Computed values

A surface W atom (bonded to 10 W, and to Cl of the adsorbate; level with the adsorbate-free surface's top heavy atom; one of 7 alike) beside the adsorbed product of the step MoOCl4 → MoOCl3* + Cl* on pristine tungsten (110) substrate (θ = 0.88 nm⁻²) was studied in RPBE ΔSCF on r2SCAN+rVV10 geometries (remark: its lab check passed, but had no case like this; not fully relaxed in its magnetic state; the product may have lower forms), where its core-level W 4f7/2 binding energy (from the Fermi level, calibrated to one measured line) equals 31.22 eV and its core-level W 4f7/2 binding-energy shift (relative to the substrate's own line) equals -0.17 eV.